At the r²SCAN level, Sc$_8$As$_4$S$_3$ in C2/m shows a resistivity ρ at 300 K of 44.9 uOhm cm.
At the HSE06+D3 level, Ba$_2$GeP$_2$ in P2$_1$/c shows an atomic volume of 28.0 Å^3/atom.
According to isotropic Eliashberg theory in PBEsol, Ca$_2$GaSi$_3$ in Imm2 has a T$_c$ (isotropic Migdal–Eliashberg) of 1.7 K.
At the r²SCAN level, Cu$_2$ZnGeTe$_2$S$_2$ in P1 (temperature: 300) shows a κ$_{ph}$ ∥ c (300 K, BTE, r2SCAN) of 6.14 W/(m·K).
At the r²SCAN level, NbMoGaC in P$\bar{3}$m1 shows a r2SCAN square-wire resistivity ρ (w = 8 nm, T = 300 K, any SOC correction included) of 32.3 uOhm cm, a τ$_{Drude}$ (300 K, r2SCAN, SOC-corrected where applicable) of 7.4 fs, an electrical resistivity due to phonon scattering at 77 K in the Ziman approximation, using r2SCAN with any correction for spin-orbit interaction of 4.27 uOhm cm, a Drude plasma energy at the r2SCAN level, with any correction for the spin-orbit interaction of 4.40 eV, a (1/ρ)(dρ/dT) of the phonon-limited resistivity at room temperature in r2SCAN with any SOC correction of 0.403 % per K and a resistivity anisotropy ρ$_{max}$/ρ$_{min}$ (r2SCAN, with any spin-orbit correction) of 9.86.
According to r²SCAN, a (112)-oriented surface of Ho$_2$ZnSb$_4$ in P$\bar{4}$m2 has a WF of 4.48 eV.
At the r²SCAN level, Li11TiAs5 in Cm shows a high-frequency relative permittivity of 8.24, a lowest optical phonon frequency at Γ of 45 1/cm, a max. Gamma-point phonon frequency (incl. LO/TO splitting) of 488 1/cm and an average frequency of the IR-active modes of 65 1/cm.
According to r²SCAN, MgCrVO$_4$ in Imma has a volumetric mass density of 4.34 g/cc, a decomposition energy (negative if stable) of 3 meV per atom and a cohesive energy of the solid of 5.73 eV per atom.
At the r²SCAN level, LaGaTeO$_6$ in P$\bar{3}$1c shows a lattice thermal conductivity along the a axis at room temperature from the Boltzmann transport equation with r2SCAN of 7.51 W/(m·K), a b-axis lattice thermal conductivity at room temperature from the Boltzmann transport equation with r2SCAN of 7.51 W/(m·K), a κ$_{ph}$ ∥ c (300 K, BTE, r2SCAN) of 5.92 W/(m·K), a phonon mean-free-path at a normalised accumulated thermal conductivity of 0.5 at room temperature (Peierls–Boltzmann equation, r²SCAN) of 27.5 nm, a direction-averaged phonon thermal conductivity of the isotopically pure crystal at room temperature from the Boltzmann transport equation with r2SCAN of 7.01 W/(m·K) and a four-phonon scattering rate of heat-carrying phonons normalized to their total rate at room temperature (Boltzmann equation, r2SCAN functional) of 3.9 %.
According to linear response in r²SCAN, Zr3GeO in Cmcm has an electron-phonon coupling constant λ of 0.35.
At the r²SCAN level, ZrTi$_2$ in P6/mmm shows a volumetric mass density of 5.27 g/cc, a decomposition energy (negative if stable) of 33 meV per atom, a cohesive energy of the solid of 4.99 eV per atom and a total density of states (TDOS) at E$_F$ of 0.80 per eV per atom.
At the rev-vdW-DF2 level, Y$_8$CN$_3$ in R$\bar{3}$m shows an atomic volume of 21.0 Å^3/atom.
According to r²SCAN, a (111)-oriented surface of Pd$_7$Ag in Fm$\bar{3}$m has a surface formation energy of 1.46 J/m².
According to HSE06, Cs2Se5 in P212121 has a computed smallest valence-to-conduction band separation at the same k-point of 1.72 eV.
At the r²SCAN+rVV10 level, a (011)-oriented surface of Cs$_2$Te$_3$ in Cmc2$_1$ shows a surface formation energy of 0.26 J/m².
According to r²SCAN, for the best-conducting or the mean polarisation, Fe$_7$Co$_2$ in P$\bar{3}$m1 has a lowest plasmon energy for the most conductive or the average polarisation of 7.06 eV.
According to r²SCAN, the (112) surface of Ni2CuB in C2/m (no spin) has a WF of 5.09 eV.
At the r²SCAN level, GdCrB$_4$ in Pbam shows an atomic volume of 10.0 Å^3/atom.
At the HSE06 level, MgHg$_2$Te$_3$ in Cc shows a frequency of the most intense Raman mode above 50 cm⁻¹ calculated with HSE06 of 53 1/cm, a HSE06 Raman efficiency of the most intense line above 50 cm⁻¹ of 1008.8 10⁻⁹ per cm and steradian, a HSE06-calculated total Raman efficiency S$_{tot}$ for shifts above 50 cm⁻¹ without LO lines of 2772.2 10⁻⁹ per cm and steradian, a strongest-peak-to-total Raman area ratio A$_{peak}$/A$_{total}$ (HSE06) of 36 % and a frequency of the highest optical mode at Γ calculated with the HSE06 hybrid functional, neglecting LO–TO splitting of 251 1/cm.
At the r²SCAN level, BaRhCd in Pnma shows a r2SCAN resistivity of a square wire of width 8 nm at room temperature of 62.9 uOhm cm.
According to r²SCAN, a (110)-oriented surface of Ca$_6$Al$_7$O$_{16}$F in I$\bar{4}$2d has a surface formation energy of 1.42 J/m².
At the r²SCAN level, Ba$_3$Rh(CN)$_3$ in P6$_3$/m shows a volumetric mass density of 4.55 g/cc, a decomposition energy (negative if stable) of -94 meV per atom and a cohesive energy of the solid of 5.61 eV per atom.
According to anisotropic Eliashberg theory in r²SCAN, Zr$_6$CoAs$_2$ in P$\bar{6}$2m has a r2SCAN superconducting critical temperature from the anisotropic Eliashberg equations with any spin–orbit coupling (SOC) correction applied of 1.6 K.
At the PBEsol level, Sc$_3$TaN$_4$ in Cmmm shows a 300 K nanowire resistivity for a square cross section 8 nm on a side of 20.8 uOhm cm.